Computed values

tetragonal LaPdGa₃ (I-4m2, no. 119) / r2SCAN / DOS at E_F 0.38 per eV per atom
hexagonal Sc₁₀In₃Te₃ (P-62m, no. 189) / r2SCAN / DOS at E_F 0.49 per eV per atom
tetragonal ZrVPd₆ (P4/mmm, no. 123) / r2SCAN / DOS at E_F 0.28 per eV per atom
trigonal Ag₂FeF₈ (P-3m1, no. 164) / r2SCAN+U / DOS at E_F 0.14 per eV per atom
tetragonal Ag₄AuF (P4/mmm, no. 123) / r2SCAN / DOS at E_F 0.20 per eV per atom
monoclinic Sr₃Zn₃Si (C2/m, no. 12) / r2SCAN / DOS at E_F 0.63 per eV per atom
monoclinic VSe₃ (P2₁/m, no. 11) / r2SCAN+rVV10 / DOS at E_F 0.36 per eV per atom
orthorhombic Y₆RhTe₂ (Pnma, no. 62) / r2SCAN+rVV10 / DOS at E_F 0.53 per eV per atom
monoclinic KCuTeSe₃ (P2₁/m, no. 11) / r2SCAN+rVV10 / DOS at E_F 0.15 per eV per atom
tetragonal SrY₄Rh₅ (P4/mmm, no. 123) / r2SCAN / DOS at E_F 0.43 per eV per atom
tetragonal CaRu₂SiP (I4mm, no. 107) / r2SCAN / DOS at E_F 0.53 per eV per atom
SmNiZn (P-62m) / r2SCAN / DOS at E_F 0.67 per eV per atom
Ba3Ag4Al7 (C2/m) / r2SCAN / DOS at E_F 0.39 per eV per atom
monoclinic Fe₂Pd₈Zn (C2/m, no. 12) / r2SCAN / DOS at E_F 0.51 per eV per atom
monoclinic Cr₂NiIr₂ (C2/m, no. 12) / r2SCAN / DOS at E_F 0.74 per eV per atom
monoclinic CsRb₂Pa₃S₈ (Cm, no. 8) / r2SCAN+rVV10 / DOS at E_F 0.38 per eV per atom
Sr2PtCu3Sn4 (P-4m2) / r2SCAN / DOS at E_F 0.41 per eV per atom
Ti2MoSn (P4/mmm) / r2SCAN / DOS at E_F 0.48 per eV per atom
orthorhombic V₄BC₂ (Cmcm, no. 63) / r2SCAN / DOS at E_F 0.45 per eV per atom
tetragonal BaAu₂In₂ (I4/mmm, no. 139) / r2SCAN / DOS at E_F 0.60 per eV per atom
orthorhombic Ca₂LaS₃ (Immm, no. 71) / r2SCAN / DOS at E_F 0.32 per eV per atom
orthorhombic Sr₂ZnBi₂ (Ibam, no. 72) / r2SCAN+rVV10 / DOS at E_F 0.027 per eV per atom
triclinic Ca₂CoPtO₆ (P-1, no. 2) / r2SCAN+U / DOS at E_F 0.52 per eV per atom
tetragonal CaNi₂Zn₄ (I4/mmm, no. 139) / r2SCAN / DOS at E_F 0.54 per eV per atom